DFT results

Pt4Fe2MoCu (P4/mmm), +1.5% biaxial strain in the (001) plane, other dimensions held
functional: PBEsol+DMFT
largest lasting moment of a d shell in the paramagnet: 2.700 μB
largest instantaneous moment of a d shell: 2.891 μB